DFT results

When unstrained Sb2S3 (Pnma) is measured, the smallest direct gap is 1.72 eV (single crystal, optical absorption). Sb2S3 in R-3m (+1% biaxial strain in the (0001) plane) was studied in mBJ, where its theoretical minimum vertical band gap equals 0.638 eV.